Calculated properties

1. C/TiC(100) (single adatom, bare surface): r²SCAN+rVV10 (remark: not checked against measurements) adatom adsorption energy, E_ads = E(slab+atom) − E(slab) − E(atom) -6.719 eV
2. single Ru adatom on the W_0.75Ni_0.25 top layer of W(110): DFT (PBEsol) (remark: the same calculation in r2SCAN+rVV10 missed its lab check on metal adatoms; the added element's arrangement is assumed) adatom adsorption energy, E_ads = E(slab+atom) − E(slab) − E(atom) -7.569 eV
3. isolated Nb adatom on clean Ta-terminated θ-TaN(0001): r²SCAN+rVV10 (remark: this method missed its lab check on metal adatoms; the program warned about an electronic state; the slab's magnetism may be an artefact) adatom adsorption energy, E_ads = E(slab+atom) − E(slab) − E(atom) -6.136 eV
4. single Mo adatom on the Cu_0.75Ag_0.25 top layer of Cu(100): r²SCAN+rVV10 (remark: this method missed its lab check on metal adatoms; the adatom is metastable, as it's lower once it enters or rearranges the surface; the added element's arrangement is assumed) adatom adsorption energy, E_ads = E(slab+atom) − E(slab) − E(atom) -2.526 eV